| Compound | Space group | Method | Remark | Cell volume per atom [Å³/atom] |
|---|---|---|---|---|
| Mn2InP2 | Cmmm | PET-OMat-S (machine-learned potential) | not the ground state | 17.8 |